Simulation summary

At the DFT (r2SCAN) level, In3ZnBa (I4mm, tetragonal) shows a B_0 of 44 GPa.

At the DFT (r2SCAN) level, Pt9Sc5Si7 (P-6, hexagonal) shows a B_0 of 177 GPa.

At the DFT (r2SCAN) level, In3ZnSr (I4mm, tetragonal) shows a B_0 of 47 GPa.

According to r2SCAN+rVV10, Cs2KYI6 (Fm-3m) has a B_0 of 14 GPa.

At the r2SCAN+rVV10 level, NaKTe (P6_3/mmc, hexagonal) shows a B_0 of 18 GPa.

According to DFT (r2SCAN), PtCaSi (P2_13, cubic) has a B_0 of 92 GPa.